Simulation summary

| Formula | System | Method | Remark | Result |
|---|---|---|---|---|
| amorphous Ge42As17Sb10Te31 | - | r2SCAN+rVV10 | a learned potential made the glass | specific heat capacity in the harmonic approximation at 100 K 0.193 J/(g K); specific heat capacity in the harmonic approximation at 150 K 0.225 J/(g K); specific heat capacity in the harmonic approximation at 200 K 0.240 J/(g K); specific heat capacity in the harmonic approximation at 250 K 0.248 J/(g K); specific heat capacity in the harmonic approximation at room temperature 0.252 J/(g K); specific heat capacity in the harmonic approximation at 400 K 0.257 J/(g K) |
| amorphous SiO2 | Fe on Si's site, mean over sites | DFT (r2SCAN) | the same calculation in HSE06 failed its lab check; a learned potential made the glass | (0/+) CTL above the VBM 0.32 eV; (-/0) CTL above the VBM 2.19 eV; (2-/-) CTL above the VBM 6.34 eV |
| a-(ZrO2)0.658(Al2O3)0.268(Ta2O5)0.074 | - | DFT (r2SCAN) | a learned potential made the glass | static k value 16.756 |
| Ca55Al45 metallic glass | - | DFT (r2SCAN) | a learned potential made the glass | Kubo-Greenwood resistivity at room temperature 252 μΩ·cm |
| amorphous Al74B12Ti9Ca5 oxide | - | r2SCAN with HSE06's shift | a learned potential made the glass | calculated band gap energy by the Tauc method 4.269 eV; index of refraction (n) for 633 nm light 1.721 |
| amorphous HfAl2O5 | interstitial Li | hybrid DFT (HSE06) | this method failed its lab check; a learned potential made the glass; the carrier often lies away from the defect | SD of the (+1/0) level above EV over sites 0.36 eV |
| a-(B2O3)0.425(Al2O3)0.242(SiO2)0.333 | - | r2SCAN+rVV10 | a learned potential made the glass | Cahill-Pohl minimum thermal conductivity at room temperature 1.1 W m⁻¹ K⁻¹; Cahill-Pohl minimum thermal conductivity at high temperature 1.2 W m⁻¹ K⁻¹; longitudinal elastic wave speed 5.46 km s⁻¹; transverse acoustic velocity 3.18 km s⁻¹ |
| a-(ZnO)0.655(In2O3)0.13(SnO2)0.215 | - | r2SCAN+rVV10 | a learned potential made the glass | density 6.28 g/cm^3 |
| a-Si0.54La0.46O0.904N0.578 | - | hybrid DFT (HSE06) | a learned potential made the glass | calculated E_gap (incl. tail states) 4.077 eV |
| a-Zr31Cu27Mo26N16 | - | DFT (r2SCAN) | a learned potential made the glass | density 7.88 g/cm^3 |
| a-Ge28Si36Se36 | - | r2SCAN+rVV10 | a learned potential made the glass | average Born effective charge of Ge 0.63 e; average Born effective charge of Se -1.60 e; average Born effective charge of Si 1.11 e |
| a-(HfO2)0.964(Al2O3)0.036 | - | r2SCAN+rVV10 | a learned potential made the glass | density 9.24 g/cm^3 |
| amorphous As34Se66 | - | r2SCAN+D3 | a learned potential made the glass | ΔE_form -0.014 eV per atom |
| a-Ta28.57O71.43 (at.%) | Lu substitutional on Ta, avg. over sites | hybrid DFT (HSE06) | this method missed its lab check; a learned potential made the glass | vertical defect level above Ev, charge state -1 to -2 3.53 eV; vertical charge transition level below the CBM, charge -1 to -2 1.35 eV |
| a-B0.65La0.23Si0.12O1.337N0.149 | - | DFT (r2SCAN) | a learned potential made the glass | static k value 9.567 |
| Fe70Co6B24 metallic glass | - | DFT (r2SCAN) | a learned potential made the glass | specific heat capacity in the harmonic approximation at 100 K 0.226 J/(g K); specific heat capacity in the harmonic approximation at 150 K 0.330 J/(g K); specific heat capacity in the harmonic approximation at 200 K 0.395 J/(g K); specific heat capacity in the harmonic approximation at 250 K 0.437 J/(g K); specific heat capacity in the harmonic approximation at room temperature 0.465 J/(g K); specific heat capacity in the harmonic approximation at 400 K 0.498 J/(g K) |